According to HSE06 hybrid DFT, a Be_Ga center in β-gallium sesquioxide (charge state q = +1, on a Ga lattice site with tetrahedral coordination) has a smallest eigenvalue of the on-site force-constant matrix of Be of 7.8 eV/Å², a middle eigenvalue of the on-site force-constant matrix of Be of 20.4 eV/Å² and a Be self-force constant along the stiffest principal axis of 20.7 eV/Å².